Computed values

| Formula | Case | Method | Remark | E_sol at the saddle point of the easiest hop, referenced to bulk Sn [eV] |
|---|---|---|---|---|
| excess Sn atom in non-crystalline W39Si23N38 | initially placed in the largest voids and relaxed, averaged over sites | r²SCAN | this method missed its lab check; a learned potential made the glass; an estimate, as the glass settled further at some sites; other atoms move most in some hops; the glass settled further at some sites; single hops understate the barrier to diffusion | 3.64 |